C8H20Cu2I2N4S4 (P-1) (external pressure of 1 GPa) was studied in DD-RSH-CAM (remark: doubtful: the cell may not be fully relaxed), where its calculated band gap equals 4.69 eV.

Ba2RuPbS6 (P4/mmm) was studied in r²SCAN, where its magnetic moment equals 0.31 μ_B/atom.